First-principles data

Formula; Symmetry; Functional; Energy relative to the composition-weighted average of In2Ga2P3Sb and Al2Ga2P3Sb in their R3m forms [meV/atom]
ordered Al0.125In0.375Ga0.5P0.75Sb0.25; Pm; r2SCAN; 1.681